{"formula": "GaN(0001) with three OH and one H2O per four outermost Ga atoms, one on each", "case": "Si atom (in SiH3; bonded to 3 H, and to O of the surface) of the adsorbed product of the step O-H* + SiH3(NiPr2) → O-SiH3* + HNiPr2, adsorbate coverage of 0.95 per nm²", "xc": "r2SCAN on r2SCAN+rVV10 geometries", "remark": "the slab has an unscreened polarization field; the surface is metastable, as it has a lower form; the product may have lower forms", "Bader charge of Si (ground state) [e]": 2.80, "Bader charge of Si (with the core hole, counting its charge) [e]": 2.21, "adsorbate's gain of Bader electrons with the core hole (which overstates the charge transfer)": 0.29}
{"formula": "Si(100)-2×1 surface saturated with H–Si–Si–OH dimers, all oriented the same way within a row", "case": "Hf atom (bonded to 4 N, and to O of the surface) of intact adsorbed Hf(NEtMe)4, adsorbate coverage of 0.42 per nm²", "xc": "PBEsol ΔSCF on r2SCAN+rVV10 geometries", "remark": "its lab check passed, but had no case like this; the surface is metastable, as it has a lower form; its calibration, in a metal, may not carry over; at best metastable, as a reacted form is lower; less sure for a transition metal in a compound", "core-level Hf 4f7/2 binding energy (from the vacuum level of the adsorbate-free surface, calibrated to one measured line) [eV]": 19.64}
{"formula": "ordered Hf0.5Zr0.5O2", "sg": "Pc, #7", "case": "pair made of a C atom occupying an O lattice site and an Y atom occupying a Zr lattice site, polar orthorhombic phase, Hf and Zr in alternate (001) planes, charge -1, on the O site with 2 Hf at 2.13 to 2.25 Å and 2 Zr at 2.13 to 2.26 Å, atom: O with 1 Hf at 2.05 Å, 1 Zr at 2.08 Å and 1 Y at 2.21 Å, 2.2 Å from the defect", "xc": "r2SCAN ΔSCF", "remark": "such values missed their lab check", "core-level O 1s binding-energy shift (relative to the same site in the perfect crystal) [eV]": -0.52, "core-level O 1s binding-energy shift (relative to the mean over O's sites in the perfect crystal) [eV]": -0.74, "initial-state part of the O 1s shift (relative to the same site in the perfect crystal) [eV]": -0.57, "final-state (screening) part of the O 1s shift (relative to the same site in the perfect crystal) [eV]": 0.05}
{"formula": "bare RuO2(110)", "case": "ordered monolayer of the thiol C6H6S (R-SH → RS* + H*, R = phenyl, H* on a surface anion), 5.1 molecules per nm², 2 per cell", "xc": "r2SCAN+rVV10 on rev-vdW-DF2 geometries", "remark": "not checked against measurements; r2SCAN+rVV10's magnetism here may be an artefact", "work function of the uncoated surface [eV]": 5.61}
{"formula": "amorphous InGaZnO_x (In/Ga/Zn molar ratio 2/1/2)", "case": "Zn atom (bonded to 4 O; 2.61 Å from the defect) at an O vacancy (charge 0; the missing O was bonded to 1 In, 1 Ga and 1 Zn; nearest metals Ga at 1.7 Å, Zn at 1.8 Å, Zn at 2.6 Å, In at 2.9 Å and Ga at 3.7 Å)", "xc": "r2SCAN meta-GGA", "remark": "such values missed their lab check; a learned potential made the glass", "quadrupole coupling C_Q of ⁶⁷Zn [MHz]": 21.2, "field-gradient asymmetry η": 0.50}
{"formula": "a-In2O3", "case": "O atom (bonded to 3 In at 2.07 to 2.11 Å), pristine structure from quench run 5", "xc": "HSE06 on r2SCAN geometries", "remark": "such values missed their lab check; a learned potential made the glass", "quadrupole coupling C_Q of ¹⁷O [MHz]": 6.30}
{"formula": "H interstitial near the Al2SiO5/GaN(0001) interface", "case": "z = 5.1 Å into the GaN from interface 2, GaN N face (000-1) against Al2SiO5, coordination 1 N (q = +1) and 3 Ga (q = -1)", "xc": "HSE06 hybrid DFT", "remark": "one site in one model; this method missed its lab check; includes rebonding", "mass-weighted displacement ΔQ between the charge states (+1/-1) [amu^½ Å]": 10.0}
{"formula": "polar orthorhombic (Pca21) HfO2 with Ba on 6.25% of the cation sites and compensating vacancies on 3.12% of the O sites", "case": "(111) film at +2% biaxial strain, one quasi-random Hf30Ba2O62 cell, single domain, axis 1 the long one and 3 along the polarization as counted from fluorite", "xc": "GGA-PBEsol", "remark": "not checked against measurements; the polar phase is strongly distorted", "elastic constant C11 [GPa]": 262, "elastic constant C22 [GPa]": 319, "elastic constant C33 [GPa]": 340, "elastic constant C23 [GPa]": 93, "elastic constant C13 [GPa]": 76, "elastic constant C12 [GPa]": 86}
{"formula": "hydroxylated α-quartz SiO2(0001) (9.7 geminal silanols/nm²)", "case": "ordered monolayer of the aminosilane C10H16F9NSi (O-H* + R-SiMe2(NMe2) → O-SiMe2R* + HNMe2, R = 1H,1H,2H,2H-perfluorohexyl), 2.44 molecules/nm², 2 per cell", "xc": "BEEF-vdW on rev-vdW-DF2 geometries", "remark": "this kind of calculation missed its lab check; such changes were mostly too negative", "change in work function on coating (the step in the vacuum level, with no band bending) [eV]": 0.00}
{"formula": "wurtzite AlN", "sg": "P63mc, #186", "case": "pair made of a Zr atom occupying an Al lattice site and the N vacancy, charge 0, spin 1, about Cs symmetry, nucleus: Zr with 4 N at 2.10 to 2.86 Å, part of the defect and with the most spin", "xc": "HSE06 hybrid DFT", "net spin on the atom (in its Voronoi cell) [electrons]": 0.791, "net s spin on the atom (in its PAW sphere) [electrons]": 0.047, "net p spin on the atom (in its PAW sphere) [electrons]": 0.024, "net d spin on the atom (in its PAW sphere) [electrons]": 0.410, "net f spin on the atom (in its PAW sphere) [electrons]": 0.002}
{"formula": "ZrSiO4", "sg": "I41/amd, #141", "case": "pair made of a F atom occupying an O lattice site and the Si vacancy, minimum-energy configuration at every charge state", "xc": "DD-r2SCAN", "remark": "not checked against measurements", "relaxation volume (charge 0) [Å³]": 2.7}
{"formula": "amorphous InGaZnO_x (In/Ga/Zn molar ratio 3/1/2)", "case": "metal atom (of those within 4 Å) whose 1s level changes most at an O vacancy (charge +2)", "xc": "LAK ΔSCF on r2SCAN geometries", "remark": "not checked against measurements; a learned potential made the glass; some sites aren't minima in HSE06; some sites include a lasting rearrangement of the glass", "scatter (1σ) of the core-level In 3d binding-energy shift (over 17 sites where that is In) [eV]": 0.22}
{"formula": "adsorbed CH2CC on Al-terminated NiAl(100)", "xc": "rev-vdW-DF2", "remark": "this method missed its lab check", "formation energy (against CH4(g) and H2(g)) [eV]": 3.12}
{"formula": "(001) surface of hydroxylated monoclinic ZrO2, 7.5 bridging OH groups per nm², following adsorption of 7.5 HF per nm²", "case": "removal of one surface atom as ZrF4(g), 1.07 nm² surface cell", "xc": "HSE06//r2SCAN+rVV10", "remark": "not checked against measurements; a rebuilt layer, which a real surface needn't reach; an upper bound", "removal energy (at the easiest site found, with any ligands taken from the surface) [eV]": 4.10}
{"formula": "aqueous cleavage of the Si-O bond of Si(OH)2-O in the ring Si(OH)2O(SiH2O) (a cluster model of strained SiO2) by two HF", "case": "reactants plus 3 explicit H2O, preformed etchant complex conc. 1 M, associative mechanism", "xc": "ωB97M-V/SMD//B3LYP-D4", "remark": "this method missed its lab check", "electronic energy of the reactant complex relative to the separated reactants [kJ/mol]": -41.6, "electronic energy of the first transition state relative to the separated reactants (Si-F forms and 4 H transfers) [kJ/mol]": -23.3, "electronic energy of the intermediate relative to the separated reactants (adduct) [kJ/mol]": -75.1, "electronic energy of the second transition state relative to the separated reactants (Si-O breaks and 3 H transfers) [kJ/mol]": -65.3, "electronic energy of the product complex relative to the separated reactants [kJ/mol]": -159.5}
{"formula": "(0001) face of 4H-SiC with each surface silicon capped by a single OH group", "case": "gain peak (mostly the antisymmetric C-H stretch of CH3 bonded to N; the highest in wavenumber of 3 such) in the infrared difference spectrum (after less before, reacting groups only, field normal to the surface, 20 cm-1 line width) of the step O-H* + Hf(NMe2)4 → O-Hf(NMe2)3* + HNMe2, cell area 1.0 nm²", "xc": "r2SCAN+rVV10", "remark": "an idealized termination; the product may have lower forms", "harmonic wavenumber [cm-1]": 3025}